breaking of the Si-O bond of Si(OH)3-OH with NH3 as the aqueous etchant, 3 further explicit waters, etchant at 1 mol/L, associative path by ωB97M-V/SMD//B3LYP-D4 (remark: this method missed its lab check) => gas-phase electronic component of the free-energy barrier at 25 °C 8.7 kJ mol⁻¹, continuum solvation contribution to the Gibbs energy of activation at 25 °C 21.8 kJ mol⁻¹, ZPE contribution to ΔG‡ at 25 °C 18.3 kJ mol⁻¹, thermal enthalpy component of the free energy barrier at 25 °C -8.5 kJ mol⁻¹, −TΔS‡ at 25 °C 70.1 kJ mol⁻¹
O vacancy near the interface of amorphous Al2O3 on the (001) surface of bixbyite In2O3, 0.1 Å into the amorphous Al2O3 from interface 1 by HISS (remark: one site in one model; shallow levels aren't counted; a nearby site is lower; a lower state of another sort isn't counted; includes a wider rearrangement of the stack; a lower structure may be missing) => energetically favored charge state for a Fermi energy at the top of the bixbyite In2O3 valence band 2 e, stable charge state with the Fermi level at the conduction band minimum of bixbyite In2O3 0.00 e
oxygen vacancy with incorporated hydrogen near the interface between amorphous SiO2 and the amorphous InGaZnO4 beneath it, 0.7 Å into the amorphous InGaZnO4 from interface 2 by r2SCAN meta-GGA (remark: one site in one model; a lower structure may be missing; the passivant doesn't stay bonded at the defect; includes a wider rearrangement of the stack; its depth differs with its charge; not checked against measurements) => H binding energy relative to interstitial H 4.1 Å into a-SiO2, positive if bound, E_F at the VBM of a-InGaZnO4 0.83 eV, E_b(H) referenced to H interstitial 4.1 Å inside a-SiO2, bound > 0, E_F = E_C of a-InGaZnO4 0.83 eV
diamond cubic Si (Fd-3m), interstitial Ta, net spin 3 μB at charge +2 and 2 μB at charge +1 by DD-r2SCAN + one-dimensional multiphonon theory with HSE06 coupling (remark: the spin is unsure; other routes probably dominate; such values missed their lab check badly, and real capture can be far faster) => direct NMP hole capture cross section, 300 K, charge state +1 3.6e-18 cm²
Ru(0001) with one hcp-bound O atom per four top-layer Ru atoms (2×2 periodicity), surface Ru atom (bonded to 9 Ru, and to C of the adsorbate; 1.2 Å below the adsorbate-free surface's top heavy atom; one of 2 alike) beside intact adsorbed MgCp2, coverage 0.99 per nm² by r2SCAN+rVV10 (remark: partly dissociated, with a bond stretched by over 18%) => shortest Ru–Ru bond length 2.60 angstrom, longest Ru–Ru bond length 2.73 angstrom, ruthenium–carbon bond distance to the adsorbate 2.57 angstrom
pristine RuAl (110) facet, surface Al atom (bonded to 6 Ru and 3 Al, and to Si of the adsorbate; 0.1 Å below the adsorbate-free surface's top heavy atom; one of 2 alike) beside intact adsorbed SiH3, coverage 1.00 per nm² by PBEsol ΔSCF on r2SCAN+rVV10 geometries (remark: its lab check passed, but had no case like this; partly dissociated, with a bond stretched by over 18%; at best metastable, as a reacted form is lower) => Al 2p3/2 core-level shift with respect to the substrate line 0.06 eV
bare bixbyite In2O3(111), reaction In* + 3 HCl(g) + 2 PEt3(g) → In vacancy holding 3 H + InCl3(PEt3)2(g) at a top In atom (originally bonded to 5 O), 1.78 nm² cell by HSE06-D3(BJ)//r2SCAN+rVV10 (remark: not checked against measurements) => ΔE_overall per atom removed -4.25 eV
OH-covered m-HfO2(-111) with 2.3 nm⁻² on-top and 2.3 nm⁻² bridge-bonded OH, after one-for-one Br-for-OH exchange of 1.5 OH nm⁻², 1.31 nm² cell by r2SCAN+rVV10 => highest occupied state of the slab's upper half relative to the vacuum level -6.81 eV, lowest unoccupied state in the upper half of the slab, referenced to the vacuum level -2.31 eV
SiO2 on a Si(110) substrate, Si dangling bond (backed by three Si, a centre of the Pb family) near the interface, 0.7 Å into the Si from interface 2, total charge 0, reaction: Si• + H2 → Si-H + H by HSE06 hybrid DFT (remark: one path at one site in one model; the bonds that change differ from those named; the released atom ends up bonded, not free; this method missed its lab check) => E_IS relative to neutral DB + H2(g) 0.52 eV, ΔE_TS vs. DB⁰ + H2(g) 1.49 eV, E_FS relative to neutral DB + H2(g) 0.88 eV, ΔE of reaction, isolated reactants to isolated products 1.17 eV
HF-facilitated reaction of water with SiH3-Br that breaks the Si–Br bond in aqueous solution, 3 further explicit waters, etchant at 1 mol/L, an alternative to the lowest path found, associative path by ωB97M-V/C-PCM//B3LYP-D4 (remark: this method missed its lab check) => ΔG‡(25 °C, largest rise from reactants or any earlier minimum) 43.5 kJ mol⁻¹
amorphous indium gallium zinc oxide with an atomic ratio of In:Ga:Zn = 2:1:3, O atom (bonded to 3 In and 1 Zn at 2.00 to 2.19 Å), defect-free, quenched sample 1 by LAK on r2SCAN geometries (remark: such values missed their lab check; a learned potential made the glass) => nuclear quadrupole coupling constant C_Q of ¹⁷O 1.77 MHz
Al on Mo's site in a stack of amorphous Al2O3 between Mo(110) electrodes, in the electrode's outer plane at interface 1, at a site bonded to 3 Al + 10 Mo, 8.9×10¹³ per cm² by HSE06 hybrid DFT (remark: one site in one model; only its sign was checked against measurements) => electron Schottky barrier shift (positive if the effective work function rises) -0.23 eV
amorphous indium gallium zinc oxide with an atomic ratio of In:Ga:Zn = 1:1:4, Ga atom (bonded to 4 O at 1.79 to 1.89 Å), defect-free, quenched sample 3 by r2SCAN with semicore states (remark: such values missed their lab check; a learned potential made the glass; the sign means little, as η is near 1) => C_Q(⁷¹Ga) 11.9 MHz
N-doped amorphous In-Ga-O (one N_O, In:Ga = 1:5), at an O site originally bonded to Ga at 1.85 Å, Ga at 1.86 Å, In at 2.18 Å by r2SCAN meta-GGA (remark: a learned potential made the glass; not checked against measurements, and a related check on crystals missed; one site in one model) => ΔE for filling V_O with ½N2 (q = 0 → -1, E_F = E_CBM, negative if favorable) 0.26 eV, ΔE for filling V_O with ½N2 (q = +2 → -1, E_F = E_CBM, negative if favorable) -0.96 eV
gaseous IrOF4, name: tetrafluorooxoiridium by B2GP-PLYP-D3(BJ)//ωB97X-D3(BJ) => electronic energy of the quartet relative to the doublet 0.35 eV
vapor-phase oxidative addition (OA) step PtCl2(CO)2 + SiH2Cl2 → Pt(SiH2Cl)Cl3(CO)2 by ωB97M-V//ωB97X-D3(BJ) (remark: this method missed its lab check on activation energies; part of the path wasn't followed, so the barrier may be higher) => H(TS) − H(separated reactants) at 298 K on the singlet (S = 0) surface 187.4 kJ mol⁻¹
reaction SiOCH(CH2N(CH3)2)(CH3)* → dmap* + Si* on Ni/Si-terminated NiSi(010) (axes b < a < c), dmap: 1-dimethylamino-2-propoxide by r2SCAN+rVV10//rev-vdW-DF2 (remark: the same calculation in rev-vdW-DF2 missed its lab check) => activation energy (E_a) relative to the adsorbed reactant state 0.97 eV
non-crystalline Ga-Zn oxide of metal composition Ga:Zn = 5:1, Ga atom (bonded to 5 O; to 4 O without the defect; 3.09 Å from the defect) at interstitial H (charge +1; as a hydroxyl; nearest metals Ga at 2.3 Å, Ga at 2.4 Å, Ga at 2.5 Å, Ga at 2.5 Å and Ga at 3.1 Å) by LAK on r2SCAN geometries (remark: such values missed their lab check; a learned potential made the glass) => C_Q(⁷¹Ga) 9.4 MHz
Al0.75Sc0.25N, layered hexagonal, buckling suppressed by constraint, B dopant on 8.33% of cation sites, clamped to the wurtzite phase's (0001) plane at +2% biaxial strain, one quasi-random Al32Sc12B4N48 cell by r2SCAN+rVV10 => mean atomic charge of Al from Bader analysis 2.51 e, mean atomic charge of B from Bader analysis 2.25 e, mean atomic charge of Sc from Bader analysis 1.87 e, mean atomic charge of N from Bader analysis -2.33 e
amorphous InGaZnO4 of low density (5.53 g/cm³), Zn atom (neighbours O at 1.90, 1.94 and 2.23 Å; H at 1.60 Å; nearest metal Zn at 2.84 Å; 1.6 Å from the defect) at interstitial H (charge -1; as H on metal; nearest metals Zn at 1.6 Å, Zn at 2.0 Å, Zn at 2.6 Å, Ga at 3.1 Å and Ga at 3.2 Å) by r2SCAN meta-GGA (remark: such values missed their lab check; a learned potential made the glass; usually not the lowest form at this charge) => C_Q (e²qQ/h) of ⁶⁷Zn 37.4 MHz, asymmetry η_Q of the quadrupole coupling tensor 0.46
amorphous ZrO2 film with TiN(001) top and bottom electrodes, Ti atom (bonded to 5 N at 2.08 to 2.13 Å and 1 O at 2.13 Å; in the electrode's outer plane) in a stack by LAK ΔSCF on r2SCAN geometries (remark: atoms' shifts narrowly missed their lab check; one small model of the interface; the stack has a lower, rebuilt form) => E_B(Ti 2p3/2) relative to E_F, calibrated to one measured peak 455.29 eV, Ti 2p core-level shift (CLS) with respect to the mean line inside the electrode 0.30 eV
gas-phase reaction Sc(SiMe3)Cl2 → ScCl2 + SiMe3 by a collision-limit estimate on PBE0-D3(BJ) (remark: not checked against measurements) => log10 of the upper-bound first-order rate constant (s⁻¹) in the high-pressure limit at 200 °C -5.0, log10 of the upper-bound first-order rate constant (s⁻¹) in the high-pressure limit at 300 °C -0.9, log10 of the upper-bound first-order rate constant (s⁻¹) in the high-pressure limit at 400 °C 1.9
dissociation of adsorbed CH2C into adsorbed CHC and H on the Si/Ti-terminated Ti5Si3(0001) surface by harmonic transition-state theory on optB88-vdW//rev-vdW-DF2 (remark: the same calculation in rev-vdW-DF2 missed its lab check on barriers; the program warned about an electronic state) => log₁₀ of the forward rate constant k_f (s⁻¹) at 200 °C 10.0, log₁₀ of the forward rate constant k_f (s⁻¹) at 300 °C 10.5, log₁₀ of the forward rate constant k_f (s⁻¹) at 400 °C 10.9, log10 of the reverse rate constant in s⁻¹ at 300 °C, per site at unit coverages -5.0
silicon adatom on the (110) face of NiAl with both aluminum and nickel in the terminating layer by rev-vdW-DF2 (remark: this method missed its lab check) => energy of formation from SiH4(g) and H2(g) 0.02 eV